Calculated properties

anatase (TiO₂), Co_{Ti}, charge 0, spin 1/2, about C2v symmetry, nucleus: Ti with 6 O at 1.94 to 1.96 Å, 3.74 Å from the atom with the most spin, mean of 2 alike | r²SCAN on HSE06 geometries (remark: not checked against measurements; a lower, rearranged state exists) | CQ(⁴⁷Ti): 10.6 MHz